{"compound": "YInSTe", "space_group": "#160", "method": "PBEsol", "elastic stiffness c13 [GPa]": 24.81, "elastic stiffness c33 [GPa]": 42.43, "elastic stiffness c44 [GPa]": 17.17, "Poisson's ratio νH in the Hill approximation": 0.290, "longitudinal wave speed cL in a polycrystal [km/s]": 3.265, "vt (polycrystal) [km/s]": 1.776}
{"compound": "ordered RuAl0.5Ga0.5", "space_group": "#123", "method": "HSE06", "elastic stiffness c13 [GPa]": 167.2, "elastic stiffness c33 [GPa]": 355.1, "elastic stiffness c44 [GPa]": 130.8, "Poisson's ratio νH in the Hill approximation": 0.286, "longitudinal wave speed cL in a polycrystal [km/s]": 6.384, "vt (polycrystal) [km/s]": 3.493}
{"compound": "Cd3Ga3Te2SeI3", "space_group": "P31m", "method": "rVV10", "elastic stiffness c13 [GPa]": 12.78, "elastic stiffness c33 [GPa]": 31.44, "elastic stiffness c44 [GPa]": 8.25, "Poisson's ratio νH in the Hill approximation": 0.287}
{"compound": "TiCu2", "space_group": "P6/mmm", "method": "HSE06", "elastic stiffness c13 [GPa]": 70.17, "elastic stiffness c33 [GPa]": 265.7, "elastic stiffness c44 [GPa]": 36.79, "Poisson's ratio νH in the Hill approximation": 0.307, "longitudinal wave speed cL in a polycrystal [km/s]": 5.455, "vt (polycrystal) [km/s]": 2.877}